DFT results

When Ca2Mn2Ge2C (C2/m) is calculated with r²SCAN (remark: doubtful: the run may have ended in a false, metastable or unconverged electronic or spin state), the density is 4.664 g/cm^3, the mean NN distance is 2.253 angstrom, the lattice parameter along the a axis is 10.88 angstrom, the cell length b is 4.037 angstrom, the unit-cell edge length c is 7.126 angstrom and the lattice parameter β (conventional cell) is 127.8 °.

We ran PBEsol on Nb5Ir (Cmmm) and found that its θ_D from the mean sound velocity is 367.9 K.

We ran HSE06 on Mn2CdHgS3Se (Pm) (in the Zn2CdHgS3Se lattice) and found that its lowest ω_opt(Γ) (< 0 if imaginary) is 21.48 1/cm.

When BeHg2ZnTe4 (R3m) (biaxially strained by -1.2% in the (10-10) plane) is calculated with MACE-MPA-0 (machine-learned potential), the strain energy is 2.073 meV/atom and the ⟨σ_∥⟩ (tension positive) is -0.893 GPa.